Calculated properties

According to PBEsol ΔSCF on r2SCAN+rVV10 geometries, a surface Rh atom (bonded to 9 Rh, and to Si of the adsorbate; 0.1 Å above the adsorbate-free surface's top heavy atom) beside intact adsorbed SiH2 on clean Rh(111) (coverage 1.01 per nm²) (remark: its lab check passed, but had no case like this; partly dissociated, with a bond stretched by over 18%; at best metastable, as a reacted form is lower) has a Rh 3d5/2 core-level binding energy relative to E_F (calibrated against one experimental peak) of 306.93 eV and a binding energy offset of the rhodium 3d5/2 photoemission peak from the substrate's own peak of -0.28 eV. According to LAK ΔSCF on r2SCAN geometries, an O atom (neighbours Ga at 1.85 Å (which has 4 O), Ga at 1.91 Å (5 O), Ga at 2.00 Å (4 O); 2.62 Å from the defect) at interstitial H (charge -1; as H on metal; nearest metals Ga at 1.6 Å, Ga at 2.5 Å, Ga at 2.9 Å, Ga at 3.0 Å and Ga at 3.2 Å) in amorphous Ga-Zn-O with Ga:Zn = 2:1 (remark: not checked against measurements; a learned potential made the glass; usually not the lowest form at this charge; without the cell's charged background, about 0.2 eV higher per unit of positive charge) has an O 1s core-level shift (CLS) from the mean O binding energy in the pristine film of -0.01 eV. According to DFT-HSE06, a pair made of F at the O position and an O vacancy defect in α-quartz silicon(IV) oxide (net spin 0 μB at charge +3 and 1 μB at charge +2, in a metastable form at charge +2) (remark: one charge is never the lowest (negative U); the pair isn't bound at some charges; an unsure charge correction; one vibration describes it poorly; from an extrapolated curve; such barriers missed their lab check, and real ones can be far lower) has a Marcus barrier height for electron trapping at the defect with charge +3 of 0.20 eV and a Marcus hole-capture barrier, q = +2 of 0.00 eV. At the DFT-HSE06 level, F on O's site next to Si on Hf's site in HfSiO4 (space group I41/amd) (in its lowest form at each charge) (remark: the supercell may bias an open shell's anisotropy; it may have changed its form; not checked against measurements) shows an ε(+1/0) − E_VBM at -2% biaxial (001) strain of 5.104 eV.